DFT results

Crystal  Space group  Theory  Remark  Formation enthalpy [eV/atom]
MoLiRbO4  P6_3  WC  doubtful: it includes the strain energy of another functional's geometry  -2.16
SrTeSe2  P4mm  HSE06 hybrid DFT  -  -1.00
AgAuSr  C2/m  mBEEF  doubtful: it includes the strain energy of another functional's geometry  -0.62
Au3Mo  R-3m  MACE-MPA-0 (machine-learned potential)  -  0.19
ZnIr4Sc3  R-3m  PET-OMat-S (machine-learned potential)  -  -0.82
MnGeO3  R32  r2SCAN+rVV10  not the ground state  -1.87
Pt7Co2  Fmmm  r2SCAN meta-GGA  -  -0.13
C28H14I2N4  P-1  r2SCAN+D3(BJ)  -  0.05